[r2SCAN] SrAuZn3 (space group I4mm): lattice constant a = 4.315 Å, lattice constant c = 11.07 Å, density = 7.743 g/cm³, mean distance to the nearest neighbour = 2.722 Å, shortest distance between two atoms = 2.564 Å
[N12-SX] Sr₂TeH₂ (space group I4/mmm), (100)-oriented surface, 8.2 Å film: electron affinity = 1.40 eV
[HSE06] hexagonal YH3O3 (space group P63/m), (0001) surface, 3.5 Å film: ionization energy = 7.07 eV
[r2SCAN] WPd₆Zn (space group P4/mmm), neutral palladium on the zinc site, 32-atom cell: density of states within about 0.4 eV of the Fermi level = 0.479 states/eV per atom
[PET-OMat-S (machine-learned potential)] Ru₂FeAl (space group P4/mmm), neutral iron vacancy, 32-atom cell, from the pure elements: formation energy = 2.17 eV
[HLE16] LuBiO₄ (space group P2/c): electron effective mass = 0.38 electron masses
[PBEsol] Mg3Ag3Zn2 (space group Immm), (100) surface, 5.0 Å film: work function = 3.91 eV
[r2SCAN+rVV10] WMo₂Se₂Te₄ (space group P-6m2), bismuth-on-tellurium substitution (site 2 of 2), 1 in 16: lattice constant a = 3.444 Å, lattice constant c = 21.64 Å, mean distance from the doped site to its 3 nearest neighbours = 2.862 Å, change in volume per atom = 0.104 %